Calculations on Pd2PtAu (R-3m) with DFT-r2SCAN yield a shear modulus of 50 GPa and an elastic modulus of 138 GPa. With DFT-PBE, we obtain for CrV2O6 (P42/mnm) a shear modulus of 101 GPa and an elastic modulus of 253 GPa. With r2SCAN+rVV10, we obtain for trigonal LaAgCdAs₂ (P3m1) a shear modulus of 30 GPa and an elastic modulus of 80 GPa. With DFT-PBE, we obtain for D022-TiGa3 (I4/mmm) a shear modulus of 73 GPa and an elastic modulus of 177 GPa. Calculations on tetragonal Ba₂Sc₂O₅ (P4/mmm) with DFT-r2SCAN yield a shear modulus of 50 GPa and an elastic modulus of 132 GPa. With DFT-PBE, we obtain for orthorhombic MgGa₄ (Immm) a shear modulus of 6 GPa and an elastic modulus of 17 GPa. With DFT-PBE, we obtain for Ti3Zn2B5 (R-3m) a shear modulus of 132 GPa and an elastic modulus of 311 GPa. Calculations on tetragonal GdCr₂Si₂ (I4/mmm) with DFT-r2SCAN yield a shear modulus of 69 GPa and an elastic modulus of 169 GPa. With DFT-r2SCAN, we obtain for tetragonal RbPd₂As₂ (I4/mmm) a shear modulus of 17 GPa and an elastic modulus of 44 GPa. With DFT-PBE, we obtain for LaPt5 (P6/mmm) a shear modulus of 72 GPa and an elastic modulus of 191 GPa. With r2SCAN+rVV10, we obtain for monoclinic Tl₄TiTe₄ (P2₁/c) a shear modulus of 8 GPa and an elastic modulus of 21 GPa. Calculations on cubic Gd₃TlC (Pm-3m) with DFT-r2SCAN yield a shear modulus of 59.9 GPa and an elastic modulus of 142 GPa.